DFT results

The (010) surface of LaYO4 in Cm (7.9 Å film) was studied in r2SCAN+D3(BJ), where its surface energy equals 1.3 J m⁻².

the tetragonal intermetallic W$_{2}$Co(101) surface in I4/mcm (5.5 Å slab) was studied in AM05 (remark: doubtful: it includes the strain energy of another functional's geometry), where its surface energy equals 4.0 J m⁻².

the monoclinic calcium lanthanum hafnium oxide CaLa$_{2}$HfO$_{6}$(010) surface in P2$_{1}$/c (9.0 Å slab) was studied in HSE06, where its surface energy equals 1.1 J m⁻².

Within r²SCAN, the (100) surface of V3C in Pnma (8.2 Å film) is found to have a surface energy of 3.5 J m⁻².

Within r²SCAN, the rhombohedral CaZnSbH(11-20) surface in R-3m (4.3 Å slab) is found to have a surface energy of 0.5 J m⁻².

Within r²SCAN, the monoclinic rubidium iron sulfide RbFeS$_{2}$(001) surface in C2/c (9.5 Å slab) (remark: doubtful: it includes the strain energy of another functional's geometry) is found to have a surface energy of 0.4 J m⁻².

Within GGA-PBEsol, the B-Ta$_{2}$O$_{5}$(001) surface (8.0 Å slab) is found to have a surface energy of 1.6 J m⁻².

the cubic sodium thallium aluminum fluoride NaTl$_{2}$AlF$_{6}$(110) surface in Fm-3m (11.7 Å slab) was studied in r2SCAN+rVV10, where its surface energy equals 0.5 J m⁻².

The (100) surface of GaAl4N5 in I-4 (3.5 Å film) was studied in PET-OMat-S+D3(BJ) (machine-learned potential), where its surface energy equals 3.7 J m⁻².

the cubic intermetallic ScPtSn(110) surface in F-43m (4.5 Å slab) was studied in GGA-PBEsol, where its surface energy equals 1.4 J m⁻².

Within r²SCAN, the (010) surface of CdTe in Pbca (9.2 Å film) is found to have a surface energy of 0.2 J m⁻².

the tetragonal intermetallic Fe$_{3}$Al$_{5}$(110) surface in P4/mmm (10.4 Å slab) was studied in r2SCAN+rVV10 (remark: doubtful), where its surface energy equals 1.9 J m⁻².

The (11-20) surface of CdAlSbSe in R3m (6.5 Å film) was studied in HSE06, where its surface energy equals 0.5 J m⁻².

Within PET-MAD-S 1.6 (machine-learned potential), the orthorhombic NaSr$_{3}$Sb$_{2}$H(100) surface in Immm (4.7 Å slab) is found to have a surface energy of 0.6 J m⁻².

the trigonal intermetallic SrLa$_{2}$(10-11) surface in P-3m1 (18.6 Å slab) was studied in r2SCAN+D4, where its surface energy equals 0.6 J m⁻².

Within HSE06, the rhombohedral titanium chromium carbide TiCrC(11-20) surface in R3m (8.9 Å slab) (remark: doubtful: it includes the strain energy of another functional's geometry) is found to have a surface energy of 2.8 J m⁻².

the orthorhombic intermetallic W$_{2}$Pt$_{3}$Pd(110) surface in Pmm2 (4.5 Å slab) was studied in EAM (force field), where its surface energy equals 2.0 J m⁻².

The (010) surface of PdNiSn in P21/m (9.4 Å film) was studied in HSE06 (remark: doubtful: it includes the strain energy of another functional's geometry), where its surface energy equals 1.5 J m⁻².

Within PET-OMAD-S (machine-learned potential), the (001) surface of La2Pd2Au3 in C2/m (20.1 Å film) is found to have a surface energy of 1.1 J m⁻².

Within PET-OMAD-S (machine-learned potential), the (110) surface of Pt3Ag5 in P4/mmm (7.9 Å film) is found to have a surface energy of 1.5 J m⁻².

Within HSE06, the monoclinic palladium selenide Pd$_{5}$Se(100) surface in C2/m (7.7 Å slab) (remark: doubtful: it includes the strain energy of another functional's geometry) is found to have a surface energy of 0.7 J m⁻².

the trigonal intermetallic FeCoNi$_{2}$(10-10) surface in P-3m1 (4.3 Å slab) was studied in GGA-PBEsol, where its surface energy equals 2.5 J m⁻².

the monoclinic intermetallic Ca$_{2}$Pd$_{2}$In$_{3}$(100) surface in C2/m (9.5 Å slab) was studied in r2SCAN+D3(BJ)-ATM, where its surface energy equals 1.0 J m⁻².

the orthorhombic silver tin selenide Ag$_{2}$SnSe$_{3}$(010) surface in Fdd2 (6.4 Å slab) was studied in LDA (remark: doubtful: it includes the strain energy of another functional's geometry), where its surface energy equals 0.5 J m⁻².

Within r²SCAN, the orthorhombic zirconium manganese germanide ZrMnGe(010) surface in Pnma (3.7 Å slab) (remark: doubtful: it includes the strain energy of another functional's geometry) is found to have a surface energy of 1.8 J m⁻².

Within GGA-PBEsol, the trigonal intermetallic Fe$_{2}$Rh$_{3}$Cu(10-10) surface in P-3m1 (3.6 Å slab) (remark: doubtful: the cell's symmetry or starting geometry may have kept it from a lower structure) is found to have a surface energy of 2.5 J m⁻².

Within r2SCAN+SOC, the tetragonal PdTeI(001) surface in P4$_{2}$/mmc (11.2 Å slab) (remark: doubtful: it includes the strain energy of another functional's geometry) is found to have a surface energy of 0.1 J m⁻².

the cubic cesium technetium bromide Cs$_{2}$TcBr$_{6}$(110) surface in Fm-3m (14.8 Å slab) was studied in PET-OMat-S (machine-learned potential), where its surface energy equals 0.1 J m⁻².

The (100) surface of MgCe2Ni2 in P4/mbm (3.7 Å film) was studied in GGA-PBEsol, where its surface energy equals 1.3 J m⁻².

the alpha″-Fe$_{8}$N(101) surface (12.4 Å slab) was studied in r²SCAN, where its surface energy equals 2.5 J m⁻².

Within r²SCAN, the monoclinic Cd$_{3}$Hg$_{2}$S$_{2}$Te$_{3}$(010) surface in Cm (8.8 Å slab) is found to have a surface energy of 0.2 J m⁻².

Within r²SCAN, the (100) surface of Ru3Rh in Imm2 (6.7 Å film) is found to have a surface energy of 3.4 J m⁻².